formula  case  theory  remark  formation energy relative to CH4(g), H2O(g) and H2(g) [eV]
CH3CH2O adsorbed on Mo(110) precovered with 2.3 acac per nm²  1.75 nm² cell, acac: acetylacetonate  RPBE//rev-vdW-DF2  the same calculation in rev-vdW-DF2 missed its lab check on clean surfaces; the layer has a lower arrangement that the search missed  1.46